Compound	Case	Theory	Remark	log10 k_fwd (k_fwd in s⁻¹, adsorbed reactant) at 250 °C
methylated amorphous SiO2 (a model of SiOCH), with 2.8 Si-CH3 and 1.4 OH per nm²	reaction [C2H3O2]* + RuCpEt(CO)2 → [C2H3O2]Ru(C5H5)Et(CO)* + CO (RuCpEt(CO)2 = dicarbonyl(cyclopentadienyl)(ethyl)ruthenium) at a full inhibitor layer of acetic acid (bound by AcOH + OH* → C2H3O2* + H2O; 0.7 per nm²), 1.45 nm² cell, gas at 10 Pa	transition-state theory on optB88-vdW//r2SCAN+rVV10	not checked against measurements; an unconfirmed saddle; one patch of a glass that a learned potential made; the slab may have a lower form; with estimated vibrations	-10.2